| Formula | Space group | System | Theory | Result | measured |
|---|---|---|---|---|---|
| monoclinic Mg6Rh4ZnCdSi4 | #8 | - | r2SCAN | density 5.375 g/cm³; mean distance to the nearest neighbour 2.573 Å; lattice constant a 18.97 Å; lattice constant b 4.146 Å; lattice constant c 7.195 Å; β of the conventional cell 112.2 ° | - |
| orthorhombic LaMnCuP2 | #22 | - | PBEsol | density 6.544 g/cm³; mean distance to the nearest neighbour 2.422 Å; lattice constant a 5.439 Å; lattice constant b 11.12 Å; lattice constant c 16.08 Å; mean distance from the Cu site to its 4 nearest neighbours 2.312 Å | - |
| Y2PdAg | Fm-3m | - | r2SCAN | density 7.208 g/cm³; mean distance to the nearest neighbour 3.084 Å; lattice constant a 7.123 Å; mean distance from the Y site to its 8 nearest neighbours 3.084 Å | - |
| CoNi7 | Fm-3m | -0.5% biaxial strain in the (001) plane | PBEsol | density 9.444 g/cm³; mean distance to the nearest neighbour 2.435 Å; shortest distance from Co to its first shell of neighbours 2.435 Å; longest distance from Co to its first shell of neighbours 2.449 Å; strain normal to the (001) plane 0.571 % | - |
| monoclinic Cu2CdSnS4 | #5 | - | r2SCAN | density 4.761 g/cm³; mean distance to the nearest neighbour 2.350 Å | Cu2CdSnS4 (tetragonal, I-42m): density 4.77 g/cm³ (calculated from X-ray cell) |
| monoclinic Si6H22N2O6P2 | #14 | - | r²SCAN+D3(BJ) | density 1.387 g/cm³; mean distance to the nearest neighbour 1.328 Å; lattice constant a 5.935 Å; lattice constant b 8.826 Å; lattice constant c 17.26 Å; β of the conventional cell 93.70 ° | - |
| In3GaAs4 | R-3m | - | r2SCAN | density 6.739 g/cm³; mean distance to the nearest neighbour 2.780 Å; lattice constant a 3.959 Å; lattice constant c 38.87 Å; mean distance from the As site to its 6 nearest neighbours 2.803 Å | - |
| cubic LiNbIrTl | #216 | - | PBEsol | density 12.94 g/cm³; mean distance to the nearest neighbour 2.745 Å; lattice constant a 6.340 Å; mean distance from the Tl site to its 8 nearest neighbours 2.745 Å | - |